DFT results

formula & symmetry & system & observed & method & remark & result \\
\hline
gas-phase protolysis Ir(EtCp)(chd) + HCOOH → Ir(HCOO)(chd) + EtCpH & - & EtCpH: 1-ethylcyclopentadiene, chd: 1,3-cyclohexadiene & - & transition-state theory with Eckart tunneling on ωB97M-V//ωB97X-D3(BJ) & this method missed its lab check on rates & log10 of the fraction of collisions leading to reaction at 100 °C (high-pressure limit) -25.8; log10 of the fraction of collisions leading to reaction at 200 °C (high-pressure limit) -21.7; log10 of the fraction of collisions leading to reaction at 300 °C (high-pressure limit) -18.9; log10 of the fraction of collisions leading to reaction at 400 °C (high-pressure limit) -16.9 \\
a-Al2O3 on a-SiO2 & - & Si atom (bonded to 4 O at 1.61 to 1.65 Å; 6.4 Å into the amorphous SiO2 from the interface) in a stack & - & PBEsol ΔSCF on HSE06 geometries & atoms' shifts narrowly missed their lab check; one small model of the interface; the frozen core made Si's shifts 12% too large in test molecules & ΔE_B(Si 2p) referenced to the average line position inside the a-SiO2 layer 0.20 eV; initial-state component of the silicon 2p chemical shift from the mean peak position inside the amorphous SiO2 0.21 eV; final-state part of the Si 2p CLS (vs. a-SiO2 interior mean) -0.01 eV \\
aqueous-phase reaction between Br2 and Si(OH)(SiH3)3 forming SiBr(OH)(SiH3)2 and SiH3Br & - & undissociated molecules at 1 mol/L in pure water, no explicit solvent & - & PBE0-D3(BJ)/SMD//B3LYP-D4 & checked against only a few measurements & free-energy change ΔG from reactants to products at 25 °C -279.0 kJ/mol \\
Cl⁻ + SnH3⁺ ion-pair channel of gas-phase SnH3Cl under electron impact & - & - & - & B2GP-PLYP-D3(BJ)//ωB97X-D3(BJ) & not checked against measurements & thermochemical threshold E_th(0 K) 7.97 eV \\
gas-phase unimolecular decomposition of the GeH2Cl cation to GeHCl + H⁺ & - & - & - & ωB97M-V//ωB97X-D3(BJ) & not checked against measurements & E_diss at 0 K 7.35 eV \\
aqueous conversion of [SbF3(H2O)2] (roughly square pyramidal, singlet) to [SbF3] (trigonal pyramidal, singlet) & - & balanced by liquid water & - & LC-ωPBE-D3(BJ)/SMD//B3LYP-D4 with no outer waters & not checked against measurements & standard Gibbs energy difference (products − reactants) at 25 °C -11.4 kJ/mol \\
β-Si3N4 (0001) surface with NH2 and NH densities of 6.0 and 6.0 nm⁻², respectively & - & reaction N-WCl4* + NH3 → N-WCl3(NH2)* + HCl (co-reactant's ligand exchange; following N-H* + WCl5 → N-WCl4* + HCl; the grafted W is bonded to one N of the surface; one surface proton has also moved), 1.50 nm² cell & - & transition-state theory on r²SCAN+rVV10 & this method missed its lab check on barriers; the products lie above the transition state & log10(k/s⁻¹) from the adsorbed state at 400 °C 3.5 \\
NMe3 adsorbed on hydroxylated monoclinic ZrO2(-111), with 4.5 bridging OH per nm² & - & coverage 0.75 per nm², intact & - & r²SCAN+rVV10 & not checked against measurements & adsorption energy, defined as E(adsorbate/surface) − E(surface) − E(free adsorbate) -1.15 eV \\
amorphous InGaZnO4 & - & In atom (bonded to 5 O; 2.67 Å from the defect) at an O vacancy (charge 0; the missing O was bonded to 2 In and 1 Ga; nearest metals Ga at 1.7 Å, In at 1.9 Å, In at 2.7 Å, In at 3.5 Å and In at 3.6 Å) & - & r2SCAN meta-GGA & such values missed their lab check, which had only other elements; a learned potential made the glass & ¹¹⁵In NMR quadrupolar coupling parameter C_Q -299 MHz; asymmetry η_Q of the quadrupole coupling tensor 0.83 \\
clean TiN(100) & - & reaction EtSH → SH* + C2H5* (EtSH = ethanethiol), 1.16 nm² cell & - & r²SCAN+rVV10 & - & QTAIM charge of the reacting C atom at the transition state -0.02 e; QTAIM charge of the reacting S atom at the transition state -0.39 e \\
zircon-type HfSiO4 & - & Zn on the Si site & - & HSE06 hybrid DFT & this charge state isn't settled & nearest-neighbour Zn–O distance, charge state 0 1.80 angstrom; Zn off-site displacement, q = 0 0.06 angstrom; nearest-neighbour Zn–O distance, charge state -1 1.82 angstrom; Zn off-site displacement, q = -1 0.00 angstrom; nearest-neighbour Zn–O distance, charge state -2 1.85 angstrom; Zn off-site displacement, q = -2 0.00 angstrom \\
diamond cubic Si & Fd-3m & Ta on Si's site, charge 0, spin 1/2, about D2d symmetry, nucleus: Si with 4 Si at 2.35 to 2.36 Å, 7.71 Å from the atom with the most spin, mean of 8 alike & - & r²SCAN on HSE06 geometries & - & Voronoi atomic spin population ρ 0.001 electrons \\
Mo(PF3)2/β-Mo2N(001) (mixed Mo/N termination) & - & - & - & RPBE//rev-vdW-DF2 & the same calculation in rev-vdW-DF2 missed its lab check; some starts fell apart, so it may be short-lived & ΔE_form (ref. Mo(s), HF(g), PH3(g), H2(g)) -1.91 eV \\
gas-phase reaction Zr(CF3)Cl3 → ZrCl3 + CF3 & - & - & - & a collision-limit estimate on CCSD(T)//PBE0-D3(BJ) & not checked against measurements & log10 of an upper bound on the high-pressure rate constant in s⁻¹ at 200 °C -10.8; log10 of an upper bound on the high-pressure rate constant in s⁻¹ at 300 °C -5.6; log10 of an upper bound on the high-pressure rate constant in s⁻¹ at 400 °C -2.0 \\
gas-phase dissociation SiMe(NH2)2 → Si(NH2)2 + CH3 & - & - & - & B2GP-PLYP-D3(BJ)//ωB97X-D3(BJ) & not checked against measurements & BDE at 0 K 1.62 eV \\
Si2N2O & Cmc21 & B on Si's site, in its lowest form at each charge & - & r2SCAN meta-GGA & one charge would lose its carrier to a band; not checked against measurements & E(+1/0) - E_VBM -0.18 eV; shift per unit pressure of the (+1/0) defect level measured from the valence band edge, E_T − E_V 13 meV/GPa; rate of change with pressure of E_C − E_T for the (+1/0) level 54 meV/GPa \\
IrF adsorbed on Ir(211) & - & - & - & rev-vdW-DF2 & - & shortest Ir(adsorbate)–Ir(surface) bond length 2.57 angstrom; Ir–F bond length in the adsorbate 1.89 angstrom \\
dissociation of adsorbed AlBrI into adsorbed AlI and Br on the Al/Sc-terminated Al3Sc(111) surface & - & - & - & rev-vdW-DF2 & this method puts whole depositions too far uphill & reaction energy for separately adsorbed reactants and products -0.12 eV \\
the gas-phase dissociative ionization e⁻ + [TaCl5]2 → TaCl5⁺ + TaCl5 + 2 e⁻ & - & - & - & PBE0-D3(BJ)//ωB97X-D3(BJ) & not checked against measurements & thermochemical threshold E_th(0 K) 10.83 eV \\
substrate-free 1L 2H-WS2 containing an intralayer N interstitial & - & - & - & HSE06 hybrid DFT & a charge is only barely stable & equilibrium charge state at midgap 0.00 e; most positive stable charge state 1 e; q_min (stable charge states) -1 e \\
diffusion of the Si vacancy along the coincidence interface of Si-terminated CoSi2(111) with Ru(0001) & - & matched at 7:13 surface cells, rotated by 5.2°, Ru strained by 2% and 2% & - & RPBE & the same calculation in r2SCAN missed its lab check; an idealized interface & migration barrier E_m, [-101] direction 1.15 eV; migration barrier E_m, [1-21] direction 1.15 eV; migration barrier along the easiest direction, referenced to bulk -0.49 eV; migration barrier in the easiest direction minus the bulk's, plus the segregation energy -0.93 eV \\
gas-phase reaction cyclo[CH(SiI3)CHCHCHCH] → Cp + SiI3 & - & - & - & ωB97M-V//PBE0-D3(BJ) & not checked against measurements & reaction enthalpy at 298 K 285.9 kJ/mol \\
Al_Ni in a-Zr61Ni39 & - & mean over sites & - & RPBE on r²SCAN geometries & not checked against measurements; a learned potential made the glass; only 2 sites gave a value; sites were chosen for an easy hop of the host's atom & hopping barrier to a neighbouring vacant Ni site 0.16 eV \\
4H-SiC & P6_3mc & Cr on the Si site, on the quasi-cubic site of Si, net spin 2 μB at charge 0 and 3 μB at charge -1 & SiC (4H, P63mc): defect level below the conduction band = 0.74 eV (for Cr, acceptor, Cr3 centre, DLTS and radiotracer), defect level below the conduction band = 0.74 eV (for Cr, acceptor) & DD-r²SCAN & - & E(0/-1) - E_VBM 2.50 eV; E_CBM - E(0/-1) 1.00 eV \\